Computed values

We ran r2SCAN on a V$_{Sn}^{0}$ center (next to 5 S and 1 Se) in a sheet of PtSn$_2$S$_5$Se (supercell of 27 atoms) (remark: doubtful) and found that its electron affinity (EA) is 5.70 eV.
We ran HSE12 on the (10-10) surface plane of MnK$_2$GeF$_6$ (space group R-3, rhombohedral) (5.2 Å thick film) and found that its electron affinity (EA) is 0.92 eV.
When the (0001) surface plane of PbLi$_2$Na$_2$Sb$_2$ (space group R-3m, rhombohedral) (8.4 Å thick film) is calculated with TASK, the electron affinity (EA) is 0.56 eV.
When the (010) surface plane of Zn$_2$Ba$_2$PAsO (space group Cm, monoclinic) (8.1 Å thick film) is calculated with r2SCAN, the electron affinity (EA) is 2.48 eV.